Calculated properties

LDA run on CaAl₂SiSn (P3m1) finished: theoretical band gap = 0.00 eV
r2SCAN run on Mg4VPAs6 (Cm) (remark: doubtful: the gap is so narrow that the bands may be crossed or inverted) finished: theoretical band gap = 0.02 eV
HSE06 run on InGa₂N₃ (I-4m2), uniaxially strained by +3% along [001], zero transverse strain finished: theoretical band gap = 1.59 eV
r2SCAN run on β-WO₃ (Pbcn), pressurized to 6 GPa (remark: doubtful: two programs disagree under PBEsol) finished: theoretical band gap = 2.01 eV [measured: WO3 (P21/c) at ambient pressure: band gap = 2.7 eV]
DD-RSH-CAM run on InAl₂P₃ (I-4m2), pressurized to 8 GPa finished: theoretical band gap = 2.15 eV
HSE06 run on YPtAu₂ (I4/mmm) finished: theoretical band gap = 0.00 eV
LDA run on PdAg3 (I4/mmm) finished: theoretical band gap = 0.00 eV
HSE06 run on YLi5F8 (I-4m2), on the lattice of LaLi5F8 (remark: doubtful: two programs disagree under PBEsol) finished: theoretical band gap = 9.35 eV